Calculated properties

We ran WC on MgPt₆Cu (Fm3̄m) (remark: doubtful) and found that its DOS near E_F (about ±0.2 eV) is 0.822 states/eV per atom.